r2SCAN meta-GGA gives Y on Sc's site next to a vacancy of Sc in cubic Sc2O3 in Ia-3 (in the lowest form on its migration path) (remark: a rival form or path lies close; not checked against measurements) a relaxation volume (charge -3, Fermi level at the valence band top) of 16.9 Å³ and a relaxation volume (charge -3, Fermi level at the conduction band bottom) of 12.9 Å³.
r2SCAN meta-GGA gives interstitial bromine (Br_{i}) in rhodium aluminide (RhAl) in Pm-3m (Br at its preferred site, with 2 Al and 4 Rh in its coordination shell) (remark: rough, from a coarse k-mesh) a relaxation volume of 33.9 Å³.
HSE06 hybrid DFT gives the complex formed by a carbon interstitial and a substitutional germanium impurity (C_{i}–Ge_{C}) in cubic diamond (carbon) (minimum-energy configuration at every charge state) a relaxation volume (charge -1, Fermi level at the valence band top) of 21.1 Å³, a relaxation volume (charge -1, Fermi level at the conduction band bottom) of 20.2 Å³, a slope of the formation energy with tensile biaxial strain in the (001) plane (charge -1, Fermi level at the valence band top, minimum over orientations) of -1303 meV/%, a slope of the formation energy with tensile biaxial strain in the (001) plane (charge -1, Fermi level at the valence band top, maximum over orientations) of -658 meV/%, a slope of the formation energy with tensile strain under uniaxial stress along [110] (charge -1, Fermi level at the valence band top, minimum over orientations) of -707 meV/% and a slope of the formation energy with tensile strain under uniaxial stress along [110] (charge -1, Fermi level at the valence band top, maximum over orientations) of -275 meV/%.
r2SCAN meta-GGA gives the complex formed by a hafnium vacancy and tantalum replacing hafnium (V_{Hf}–Ta_{Hf}) in HZO (HfZrO4) in Pc (chemically ordered alloy, most stable configuration at every charge state) (remark: not checked against measurements) a relaxation volume (charge -3, Fermi level at the valence band top) of 4.6 Å³, a relaxation volume (charge -3, Fermi level at the conduction band bottom) of -1.7 Å³, a slope of the formation energy with tensile biaxial strain in the (001) plane (charge -3, Fermi level at the valence band top) of -44 meV/% and a slope of the formation energy with tensile strain under uniaxial stress along [100] (charge -3, Fermi level at the valence band top) of 38 meV/%.